Y2PdAg (Fm-3m) was studied in PBEsol+DMFT, where its max. long-lived d moment (PM state) equals 0.006 μ_B, its largest instantaneous d-electron local moment equals 0.743 μ_B and its mass enhancement factor equals 1.004.
Within rev-vdW-DF2, ordered MoS₁.₅Te₀.₅ (Pm) is found to have a computed bandgap energy of 0.72 eV.
La1 O6 Ta1 Zr1 (P4₂nm) was studied in PBEsol, where its effective mass of electrons equals 1.90 m₀.
Al1 Cu6 Mo1 (P4/mmm) was studied in PBEsol (remark: without LO-TO splitting), where its maximum zone-center phonon frequency (no LO-TO splitting) equals 341 1/cm.
Sc1 V5 (Cmmm) (using the ScMo₅ cell parameters) was studied in HSE06, where its computed bandgap energy equals 0.00 eV.
Cu1 In2 (Fm3̄m) was studied in WC, where its near-Fermi-level density of states (DOS, window half-width ≈ 0.4 eV) equals 0.332 states/eV per atom.
CuPt-type In₀.₅Al₀.₅P (under 1 GPa) was studied in LDA, where its V/N equals 22.2 Å3/atom.
Within optB86b-vdW+SOC, Al1 Co1 Ir1 Nb1 (F4̄3m) is found to have a net spin moment of 0.49 μB per atom.